Q: What does ωB97M-V/SMD//B3LYP-D4 give for the aqueous oxidation of the Si-Ge bond of Si(OSiH3)(GeH3)2-GeH3 (a cluster model of SiGe under its native oxide) by peracetic acid (3 further explicit waters, etchant at 1 mol/L, one-step oxidation) (remark: this method missed its lab check; ωB97M-V's barriers for Ge and SiGe are far above those from measured etch rates)?
A: The Gibbs energy barrier at 25 °C (largest rise from the reactants or any minimum reached first) is 98.7 kJ/mol, the log10 of the Eyring rate per bond in s⁻¹ (25 °C, 1 mol/L of etchant) is -4.5 and the log10 of the second-order Eyring rate constant per bond in L mol⁻¹ s⁻¹ (25 °C, dilute limit) is -4.5.

Task: estimate the ωB97M-V/C-PCM//B3LYP-D4 result for the aqueous cleavage of the Si-O bond of SiF-O at a corner of the cage Si4O6, whose other corners bear H (a cluster model of SiO2) by HF2⁻ (3 further explicit waters, etchant at 1 mol/L, a second alternative to the lowest path found, associative path) (remark: this method missed its lab check).
Answer: Gibbs energy barrier at 25 °C (largest rise from the reactants or any minimum reached first) 38.6 kJ/mol

Q: What does r2SCAN-D4/SMD//B3LYP-D4 give for the splitting of the silicon–nitrogen bond of Si(OH)$_{2}$-NH in the Si(OH)$_{2}$NH(SiH$_{2}$NH)$_{3}$ ring, a molecular model of silicon nitride, on reaction with HF$_{2}$⁻ in water (3 further explicit waters, etchant at 1 mol/L, associative path) (remark: this method missed its lab check; ωB97M-V's Si-N barriers are far below those from measured etch rates)?
A: The Gibbs energy barrier at 25 °C (largest rise from the reactants or any minimum reached first) is 39.4 kJ/mol and the log10 of the Eyring rate per bond in s⁻¹ (25 °C, 1 mol/L of etchant) is 5.9.

Q: What does LC-ωPBE-D3(BJ)/SMD//B3LYP-D4 give for the cleavage of the Si–N bond of the silicon nitride cluster model Si(NH$_{2}$)$_{3}$-NHSiF$_{3}$ by HF in aqueous solution (3 further explicit waters, etchant at 1 mol/L, an alternative to the lowest path found, associative path) (remark: this method missed its lab check; ωB97M-V's Si-N barriers are far below those from measured etch rates)?
A: The Gibbs energy barrier at 25 °C (largest rise from the reactants or any minimum reached first) is 91.6 kJ/mol.

Q: What does PBE0-D3(BJ)/SMD//B3LYP-D4 give for HCl-induced splitting of GeH$_{2}$(SiH$_{3}$)-SiH$_{3}$ (SiGe model cluster) at its Ge–Si bond under aqueous conditions (3 further explicit waters, etchant at 1 mol/L, its parts already together, direct path with no adduct) (remark: this method missed its lab check; ωB97M-V's barriers for Ge and SiGe are far above those from measured etch rates)?
A: The Gibbs energy barrier at 25 °C (largest rise from the reactants or any minimum reached first) is 151.7 kJ/mol and the log10 of the Eyring rate per bond in s⁻¹ (25 °C, 1 mol/L of preassociated etchant) is -13.8.

Task: estimate the r2SCAN-D4/SMD//B3LYP-D4 result for the aqueous Si-Si cleavage reaction between HF and the Si(SiH$_{3}$)$_{3}$-SiH$_{3}$ cluster model of silicon (3 further explicit waters, etchant at 1 mol/L, associative path) (remark: this method missed its lab check).
Answer: Gibbs energy barrier at 25 °C (largest rise from the reactants or any minimum reached first) 146.5 kJ/mol and log10 of the Eyring rate per bond in s⁻¹ (25 °C, 1 mol/L of etchant) -12.9

Q: What does ωB97M-V/SMD//B3LYP-D4 give for hydrolytic cleavage of the germanium–silicon bond of the SiGe model compound Ge(GeH$_{3}$)$_{2}$(OH)-SiH$_{3}$ by H2O in an aqueous medium (3 further explicit waters, in pure water, direct path with no adduct) (remark: this method missed its lab check; ωB97M-V's barriers for Ge and SiGe are far above those from measured etch rates)?
A: The Gibbs energy barrier at 25 °C (largest rise from the reactants or any minimum reached first) is 167.1 kJ/mol and the log10 of the Eyring rate per bond in s⁻¹ (25 °C, in pure water) is -16.5.

Task: estimate the r2SCAN-D4/SMD//B3LYP-D4 result for the aqueous cleavage of the Ge-Si bond of Ge(OSiH3)3-SiH3 (a cluster model of SiGe under its native oxide) by F⁻ (3 further explicit waters, etchant at 1 mol/L, associative path) (remark: this method missed its lab check; B3LYP-D4 and ωB97M-V disagree, so the saddle may be misplaced; ωB97M-V's barriers for Ge and SiGe are far above those from measured etch rates).
Answer: Gibbs energy barrier at 25 °C (largest rise from the reactants or any minimum reached first) 146.3 kJ/mol and log10 of the Eyring rate per bond in s⁻¹ (25 °C, 1 mol/L of etchant) -12.8

Task: estimate the ωB97M-V/SMD//B3LYP-D4 result for the cleavage of the Si–N bond of the silicon nitride cluster model Si(NH$_{2}$)$_{3}$-NHSiF$_{3}$ by H$_{3}$PO$_{4}$ in aqueous solution (3 further explicit waters, etchant at 1 mol/L, associative path) (remark: this method missed its lab check; probably overstates the barrier, as another protonated group would leave first; ωB97M-V's Si-N barriers are far below those from measured etch rates).
Answer: Gibbs energy barrier at 25 °C (largest rise from the reactants or any minimum reached first, even off the path) 128.4 kJ/mol, log10 of the Eyring rate per bond in s⁻¹ (25 °C, 1 mol/L of etchant) -9.7 and log10 of the second-order Eyring rate constant per bond in L mol⁻¹ s⁻¹ (25 °C, dilute limit) 8.9

Task: estimate the ωB97M-V/C-PCM//B3LYP-D4 result for the H$_{2}$PO$_{4}$⁻-assisted reaction Si(OH)$_{3}$-OSiH$_{3}$ + H2O (aq, Si-O cleavage, SiO$_{2}$ cluster model) (3 further explicit waters, etchant at 1 mol/L, associative path) (remark: this method missed its lab check).
Answer: Gibbs energy barrier at 25 °C (largest rise from the reactants or any minimum reached first) 52.7 kJ/mol and log10 of the Eyring rate per bond in s⁻¹ (25 °C, 1 mol/L of etchant) 3.6

Task: estimate the LC-ωPBE-D3(BJ)/SMD//B3LYP-D4 result for the Hf-O bond-breaking reaction in wet etching of Hf silicate by aqueous HF (cluster model Hf(OH)$_{3}$-OSi(OH)$_{3}$) (3 further explicit waters, etchant at 1 mol/L, a path on which the metal first binds the new group) (remark: this method missed its lab check; the metal has fewer neighbors than in many solids, so may react far more easily than its film; the metal may hold too few waters; ωB97M-V's barriers on metals are below measured ones; forms with a further bridge, which can be much lower, were left out).
Answer: Gibbs energy barrier at 25 °C (largest rise from the reactants or any minimum reached first) 60.8 kJ/mol and log10 of the Eyring rate per bond in s⁻¹ (25 °C, 1 mol/L of etchant) 2.1

Q: What does ωB97M-V/C-PCM//B3LYP-D4 give for aqueous Si-Ge oxidation by CH3CO3H (SiGe cluster model: SiF$_{3}$-GeH$_{3}$) (3 further explicit waters, etchant at 1 mol/L, multistep oxidation) (remark: this method missed its lab check; ωB97M-V's barriers for Ge and SiGe are far above those from measured etch rates)?
A: The Gibbs energy barrier at 25 °C (largest rise from the reactants or any minimum reached first) is 61.5 kJ/mol and the log10 of the Eyring rate per bond in s⁻¹ (25 °C, 1 mol/L of etchant) is 2.0.